Compound	Case	Method	Remark	Bader charge of Cl (ground state) [e]	Bader charge of Cl (with the core hole, counting its charge) [e]	Adsorbate's gain of Bader electrons with the core hole (which overstates the charge transfer)
bare α-quartz SiO2(0001), closed by siloxane bridges	Cl atom (bonded to Si of the surface) of the adsorbed product of the step HfCl4 → HfCl3* + Cl*, coverage 0.70 per nm²	r2SCAN on r2SCAN+rVV10 geometries	the product may have lower forms	-0.72	0.02	0.21
fluorinated hexagonal (wurtzite) ZnO(10-10) with a surface F density of 11.9 nm⁻²	Cl atom (bonded to Hf, and to Zn of the surface) of intact adsorbed HfCl4, adsorption density 0.75 nm⁻²	r2SCAN on r2SCAN+rVV10 geometries	the surface is metastable, as it has a lower form; at best metastable, as a reacted form is lower; a bond of the surface opens	-0.60	0.06	0.21